{"formula": "InP (indium phosphide)", "case": "silicon on the indium site (Si_In), atoms exchanged with reservoirs of the pure elements", "xc": "r2SCAN+rVV10 with HSE06 band edges", "remark": "not checked against measurements", "E_form (E_F at midgap) [eV]": 0.49, "q minimizing the formation energy E_f(q) at E_F = E_g/2 above the VBM [e]": 1}
{"formula": "sinoite (disilicon dinitride oxide)", "case": "manganese on the silicon site (Mn_Si), atoms exchanged with reservoirs of the pure elements", "xc": "rev-vdW-DF2 with HSE06 band edges", "remark": "not checked against measurements", "E_form (E_F at midgap) [eV]": 3.71, "q minimizing the formation energy E_f(q) at E_F = E_g/2 above the VBM [e]": -1}
{"formula": "β-Ga2O3", "sg": "C2/m", "case": "Ir on Ga's site, on the 4i site with 6 O neighbours at a mean 2.00 Å, with the pure elements as reservoirs", "xc": "r2SCAN with HSE06 band edges", "remark": "not checked against measurements", "E_form (E_F at midgap) [eV]": 3.52, "q minimizing the formation energy E_f(q) at E_F = E_g/2 above the VBM [e]": 1}
{"formula": "3C-silicon carbide", "sg": "F-43m", "case": "phosphorus interstitial defect (P_i), atoms exchanged with reservoirs of the pure elements", "xc": "rev-vdW-DF2 with HSE06 band edges", "remark": "a lower state may be missing; not checked against measurements", "E_form (E_F at midgap) [eV]": 8.01, "q minimizing the formation energy E_f(q) at E_F = E_g/2 above the VBM [e]": 2}